Computed values

ordered Hf₀.₅Zr₀.₅O₂ [#7], Ta_Hf–V_Hf, long-range-ordered alloy by DFT-HSE06 (remark: Ta_Hf–v_Hf(-5) may not be converged; v_Hf can rearrange into a lower defect) -> binding energy of the complex (> 0 is attractive) for Ta_Hf⁻ + V_Hf⁴⁻ ⇌ (Ta_Hf-V_Hf)⁵⁻ -0.17 eV
α-Al2O3 [R-3c], Ge on Al's site next to Hf on Al's site by DFT-HSE06 -> binding energy of the complex (> 0 is attractive) for EF at the VBM -0.38 eV, binding energy of the complex (> 0 is attractive) for EF at midgap -0.38 eV, binding energy of the complex (> 0 is attractive) for neutral defects 2.92 eV
monoclinic ZrO₂, F_O–Sr_Zr by DFT-HSE06 (remark: the host may rearrange around F_O–Sr_Zr(+1); the host may rearrange around Sr_Zr(0)) -> binding energy of the complex (> 0 is attractive) for F_O⁺ + Sr_Zr⁰ ⇌ (F_O-Sr_Zr)⁺ 0.51 eV
C [#227], Al_C–Be_C by DFT-HSE06 -> binding energy of the complex (> 0 is attractive) for EF at the VBM 5.45 eV, binding energy of the complex (> 0 is attractive) for EF at midgap 2.69 eV, binding energy of the complex (> 0 is attractive) for EF at the CBM -2.61 eV, binding energy of the complex (> 0 is attractive) for neutral defects 5.07 eV